Computed values

## orthorhombic TiTaAl4(0 1 0) surface (space group Amm2, #38), d_slab = 5.9 Å
DFT-PBEsol results
E_vac − E_F: 4.1 eV